r2SCAN on HSE06 geometries gives Si on As's site next to a vacancy of Ga in zinc-blende GaAs (F-43m) (charge -1, spin 1/2, about Cs symmetry, nucleus: As with 3 Ga at 2.46 Å, with the most spin) (remark: this charge is never the stable one; the isotropic part lacks core polarization; in a test radical the isotropic part was over 25% off the all-electron value) a ⁷⁵As isotropic hyperfine coupling constant a_iso of 290 MHz and a ⁷⁵As anisotropic HFCC (A∥ − A_iso)/2 of 182 MHz.